* Al2In2As3Sb in #38: r²SCAN lattice constant a 4.234 Å, lattice constant b 8.516 Å, lattice constant c 12.02 Å